{"formula": "Ni2Pd", "sg": "P-3m1, trigonal", "case": "-0.75% biaxial strain parallel to (0001)", "xc": "rSCAN", "mean density of states in a window of roughly ±0.2 eV centred on E_F [states/eV per atom]": 1.250, "mean Fermi speed [10⁵ m/s]": 3.077, "spin polarisation of the electronic states near the Fermi level [%]": -75.23, "largest on-site spin moment [μ_B]": 0.900}
{"formula": "AuGe4GaSb4", "sg": "P2, monoclinic", "case": "under an applied pressure of 3 GPa", "xc": "WC", "mean density of states in a window of roughly ±0.2 eV centred on E_F [states/eV per atom]": 0.426}
{"formula": "LaAgIn5", "sg": "P4/mmm", "xc": "MS-B86bl", "mean density of states in a window of roughly ±0.2 eV centred on E_F [states/eV per atom]": 0.430}
{"formula": "Mg3Ag2P2Se", "sg": "P4/mmm", "xc": "r2SCAN", "mean density of states in a window of roughly ±0.2 eV centred on E_F [states/eV per atom]": 0.366}
{"formula": "Al2CoLu", "sg": "Cmcm, orthorhombic", "xc": "PBEsol+SOC", "mean density of states in a window of roughly ±0.2 eV centred on E_F [states/eV per atom]": 0.668}
{"formula": "Ni4Pt2FeMn", "sg": "Pmm2, orthorhombic", "xc": "r2SCAN-L", "mean density of states in a window of roughly ±0.2 eV centred on E_F [states/eV per atom]": 0.606, "spin polarisation of the electronic states near the Fermi level [%]": -42.47, "largest on-site spin moment [μ_B]": 3.634}
{"formula": "PuGe3", "sg": "Pm-3m, cubic", "xc": "LDA", "remark": "not the ground state", "mean density of states in a window of roughly ±0.2 eV centred on E_F [states/eV per atom]": 1.656, "mean Fermi speed [10⁵ m/s]": 2.083, "spin polarisation of the electronic states near the Fermi level [%]": 60.35, "largest on-site spin moment [μ_B]": 4.423}
{"formula": "dizirconium silicide (Zr2Si)", "sg": "I4/mcm, tetragonal", "xc": "LAK", "mean density of states in a window of roughly ±0.2 eV centred on E_F [states/eV per atom]": 0.431}